Calculated properties

Task: estimate the vdW-DF2 result for the (001) surface of Cr (Im-3m) (12.7 Å film) (remark: doubtful).
Answer: magnetic moment per atom 0.42 μB/atom

Q: What does MACE-MPA-0 (machine-learned potential) give for Al_Y^{0} (site 2 of 2) in Al1 N4 Sc1 Y2 (P2/m) (32-site supercell, all Δμ = 0 relative to the elemental phases)?
A: The defect formation energy is 1.39 eV.

Q: What does LDA give for Ga_In in In1 Li1 O1 Te1 (Pmm2) (1 out of 8)?
A: The substitution energy is -0.52 eV.

Q: What does PBEsol give for ordered Hf0.5Ti0.5Si (Pmc2_1)?
A: The E_f is -0.85 eV atom⁻¹.